First-principles data

Within PET-OMAD-S (machine-learned potential), Os2CdZn4Ga (R-3m) is found to have an elastic stiffness c11 of 233.2 GPa, an elastic stiffness c12 of 132.0 GPa, an elastic stiffness c13 of 96.34 GPa, an elastic stiffness c33 of 269.6 GPa and an elastic stiffness c44 of -14.72 GPa. TaNbS5 (I4mm) was studied in PBEsol (remark: doubtful: it includes the strain energy of another functional's geometry), where its formation energy equals -0.50 eV/atom. AlBNSb (P-6m2) was studied in PBE+D3(BJ) (remark: doubtful), where its elastic stiffness c44 equals 15.95 GPa and its Poisson's ratio (Hill) equals 0.262. Within PBE+D3, a 2D slab of CdI2 (ε_biax = +0.8% in plane) is found to have a strain energy of 0.775 meV per atom and an average in-plane stress σ2D (+ tensile, − compressive) of 0.298 N/m. LaP5 (P21/m) (+1.5% isotropic strain within the (001) plane) was studied in MACE-MPA-0+D3(BJ) (machine-learned potential) (remark: doubtful: it relaxed to a cell whose proportions differ from the given one's by over 8%), where its strain energy equals 3.432 meV per atom and its mean in-plane stress (negative in compression) equals 1.865 GPa. MgCdZn3Se5 (R3m) was studied in PBEsol, where its mh* (harmonic average over directions) equals 0.314 m_e. Within PBE, BaSrRu2O6 (Imm2) (-0.5% isotropic strain within the (001) plane) is found to have a V/N of 12.8 Å^3/atom. AgCrOF3 (P21) was studied in PBE+U, where its largest single-site spin moment (m_max) equals 2.720 Bohr magnetons. rock-salt TaC (Fm-3m) was studied in PW91, where its electronic DOS g(EF) equals 0.318 states/eV per atom and its Fermi velocity averaged over the Fermi surface equals 9.697 10⁵ m/s. Sn2CO2 (I-4m2) (at a pressure of 3 GPa) was studied in PBE, where its V/N equals 14.4 Å^3/atom. La2NiO4 (Fmmm) (sheared by +4.5% between the [001] and [110] axes) was studied in r2SCAN (remark: doubtful: the cell's symmetry or starting geometry may have kept it from a lower structure), where its longest La–X distance (X = first-shell neighbor) equals 2.839 Å. Within PBEsol, Ti4CN (I-4m2) (-0.5% isotropic strain within the (001) plane) is found to have a strain along the (001) plane normal of 0.278 %. Within MACE-MPA-0 (machine-learned potential), ScC2 (P6/mmm) (remark: doubtful: it relaxed to a cell whose proportions differ from the given one's by over 8%) is found to have a formation energy of 0.21 eV/atom. CaBaHf2O6 (P4/mmm) was studied in PBE, where its polycrystalline shear modulus in the Voigt-Reuss-Hill approximation equals 91.29 GPa, its VRH-averaged elastic modulus E equals 230.5 GPa, its elastic stiffness c11 equals 328.4 GPa, its elastic stiffness c12 equals 82.95 GPa and its elastic stiffness c13 equals 75.57 GPa. α-HgI2 (P42/nmc) was studied in GW (G0W0@PBE), where its calculated direct band gap equals 1.875 eV. In experiments on it, the band gap is 2.13 eV (tetragonal, 298 K). Within PBE+D3(BJ), ordered Hf0.2Ti0.8Se2 (P-3m1) (-2.4% isotropic strain within the (0001) plane) is found to have a V/N of 20.4 Å^3/atom.